Simulation summary

r²SCAN+rVV10 run on α-cristobalite SiO2(101) with 4.9 single silanols per nm², band of the Si-O stretch of OH bonded to Si (mixed with the motion of the slab's own bonds; bend of OH bonded to Si; the higher in wavenumber of 2 such; one mode per cell) at the reacting site before the step B-O-H* + Hf(NMe2)4 → B-O-Hf(NMe2)3* + HNMe2 (earlier: BCl3 binds at O-H and loses Cl as HCl, then H2O replaces the grafted group's Cl with OH, releasing HCl (twice)), 1.6 nm² cell (remark: not checked against measurements) finished: infrared band strength per cell for out-of-plane polarisation = 7.1 km/mol